DFT results

CCSD(T)//PBE0-D3(BJ) predicts that the gas-phase reaction GaMe2(iBu) → GaHMe2 + Me2C=CH2 (remark: not checked against measurements) has a reaction enthalpy at 298 K of 96.5 kJ/mol.
r2SCAN-D4//ωB97X-D3(BJ) predicts that the gas-phase protolysis NiCl2 + N2H4 → Ni(NH2NH)Cl + HCl (remark: the same calculation in ωB97M-V missed its lab check on transition metals' reaction enthalpies; a ground state's spin is unsure) has a reaction enthalpy at 298 K of 39.3 kJ/mol.
ωB97M(2)//PBE0-D3(BJ) predicts that the gas-phase reaction AlEt3 + H2S → AlEt2(SH) + C2H6 (remark: not checked against measurements) has a reaction enthalpy at 298 K of -133.6 kJ/mol.
PBE0-D3(BJ)//ωB97X-D3(BJ) gives the homogeneous gas reaction in which Ir(CH₂CHCH₂)(CO)₃ and BH₃ swap ligands to yield IrH(CO)₃ and BH₂CH₂CHCH₂ (remark: not checked against measurements) a reaction enthalpy at 298 K of -9.3 kJ/mol.
ωB97M(2)//PBE0-D3(BJ) predicts that the gas-phase reaction GaH2(NEtMe) → GaH3 + MeN=CHMe (remark: not checked against measurements) has a reaction enthalpy at 298 K of 129.8 kJ/mol.
ωB97M-V//ωB97X-D3(BJ) gives the gas-phase protolysis Rh(C2H4)2(acac) + CH3OH → Rh(C2H4)2(CH3O) + Hacac (Hacac: acetylacetone (enol), acac: acetylacetonate) (remark: this method missed its lab check on transition metals' reaction enthalpies) a reaction enthalpy at 298 K of 134.5 kJ/mol, a Gibbs energy of reaction at 100 °C and 1 bar of 121.0 kJ/mol, a Gibbs energy of reaction at 200 °C and 1 bar of 117.3 kJ/mol, a Gibbs energy of reaction at 300 °C and 1 bar of 113.6 kJ/mol and a Gibbs energy of reaction at 400 °C and 1 bar of 109.9 kJ/mol.
ωB97M-V//ωB97X-D3(BJ) gives the gas-phase reaction WF6 + C6H5OH → W(OC6H5)F5 + HF (second reactant: a molecular model of a phenolic hydroxyl; surface modeled: an oxidised carbon mask, or a resist) (remark: not checked against measurements) a reaction enthalpy at 298 K of -1.7 kJ/mol, a Gibbs energy of reaction at 100 °C and 1 bar of 3.6 kJ/mol, a Gibbs energy of reaction at 200 °C and 1 bar of 5.9 kJ/mol, a Gibbs energy of reaction at 300 °C and 1 bar of 8.3 kJ/mol and a Gibbs energy of reaction at 400 °C and 1 bar of 10.7 kJ/mol.
ωB97M-V//ωB97X-D3(BJ) predicts that vapor-phase SiF₂ insertion into a bond of NbCl₅ producing Nb(SiClF₂)Cl₄ (remark: this method missed its lab check on transition metals' reaction enthalpies) has a reaction enthalpy at 298 K of -131.3 kJ/mol, a Gibbs energy of reaction at 100 °C and 1 bar of -70.1 kJ/mol, a Gibbs energy of reaction at 200 °C and 1 bar of -53.1 kJ/mol, a Gibbs energy of reaction at 300 °C and 1 bar of -36.2 kJ/mol and a Gibbs energy of reaction at 400 °C and 1 bar of -19.5 kJ/mol.